Computed values

[rev-vdW-DF2] MoSeTe in P-6m2: modulus of rigidity (Hill average) = 33.40 GPa, VRH-averaged elastic modulus E = 80.43 GPa, C11 = 151.4 GPa, C12 = 35.86 GPa
[HSE06@PBE] Zn2STe (11-20) in R3m, 6.1 Å thick layer: calculated band gap E_g = 2.6 eV; vs observed: bulk ZnS0.5Te0.5 (alloy): band gap = 2.36 eV
[AM05] lonsdaleite germanium, neutral O in an interstitial position (O_{i}), biaxial ε_∥ = +1.2% on (0001), 36 atoms/cell: calculated HOMO-LUMO gap = 0.000 eV
[DFT-LDA] Sr2ZrTiO6 in Fm-3m: ⟨ε_∞⟩ = 5.304, direction-averaged n(0) = 2.303, optical birefringence (extraordinary minus ordinary) = 0.000
[HSE06@PBE] selenium disulphide in C2, neutral antisite S on the Se sublattice (S_{Se}), 24-atom supercell (remark: doubtful): calculated largest energy gap near the Fermi level = 2.049 eV
[PET-OMat-S (machine-learned potential)] gamma-Nb4N3 in I4/mmm: volume per atom = 12 Å³ per atom
[DFT (PBEsol)] ZnMg5O6 in Cmmm, neutral O monovacancy (V_{O}) (site 4 of 4), 24-atom supercell, referenced to the pure elements: formation enthalpy = 5.7 eV
[DFT (PBEsol)] indium(III) antimonide (010) in Pmmn, 17.5 Å thick layer (remark: doubtful: it includes the strain energy of another functional's geometry): surface energy per unit area = 0.4 J m-2
[MACE-MPA-0+D3(BJ) (machine-learned potential)] 2H-MoS2 in P63/mmc, neutral Mo vacancy, under +1% of biaxial strain in the (0001) plane, 24-atom cell, Mo-rich: formation enthalpy = 5.7 eV
[DFT (PBEsol)] fcc Fe in Fm-3m (remark: not the ground state): DOS at the Fermi level = 1.587 states/eV per atom, mean Fermi speed = 3.674 10⁵ m/s, spin polarisation of the electronic states near the Fermi level = 3.75 %, maximum atom-resolved spin moment = 0.912 Bohr magnetons; vs observed: ordered moment = 0.7 μB (fcc, for Fe, metastable fcc phase)
[HSE06@PBE] calcite calcium carbonate: calculated largest energy gap near the Fermi level = 7.223 eV, calculated HOMO-LUMO gap = 7.223 eV
[PET-MAD-S 1.6+D3(BJ) (machine-learned potential)] Ga5As4Sb in R3m: bulk modulus K = 62 GPa
[DFT (PBE)] Al8P3As5 in Cm, neutral Al monovacancy (V_{Al}) (site 5 of 8), 32-atom supercell: mean outward NN displacement Δr around the defect = 0.045 Å, largest displacement magnitude among host-lattice atoms = 0.209 Å
[r2SCAN meta-GGA] Al2Ga4AsP5 in P1: harmonic mean of the directional hole effective masses = 0.323 m_0, mixing energy relative to Ga2AlP3 and Ga2AlAs3 in the Cc structure = 4.818 meV/atom
[DFT-LDA] Mo2SSe3 in P3m1, W substituting for Mo (next to 6 Se), 1 in 8: calculated largest energy gap near the Fermi level = 0.671 eV, calculated HOMO-LUMO gap = 0.671 eV
[DFT-LDA] ilmenite-type magnesium metatitanate: calculated largest energy gap near the Fermi level = 3.572 eV, calculated HOMO-LUMO gap = 3.572 eV; vs observed: band gap = 3.7 eV (298 K)